DFT results

Formula & Method & Result \\
\hline
monolayer MoSe2 stacked on monolayer SnS & HSE06 with r2SCAN's spin-orbit shift & calculated E_g(SnS) 2.13 eV; calculated E_g(MoSe2) 1.79 eV \\
monolayer WSe2 stacked on monolayer HfNBr & HSE06 with r2SCAN's spin-orbit shift & calculated E_g(HfNBr) 2.97 eV; calculated E_g(WSe2) 1.72 eV \\
monolayer MgBr2 stacked on monolayer SnS2 & HSE06 with r2SCAN's spin-orbit shift & calculated E_g(SnS2) 2.46 eV; calculated E_g(MgBr2) 5.90 eV \\
monolayer AlOCl stacked on monolayer PtO2 & HSE06 with r2SCAN's spin-orbit shift & calculated E_g(PtO2) 3.43 eV; calculated E_g(AlOCl) 7.51 eV \\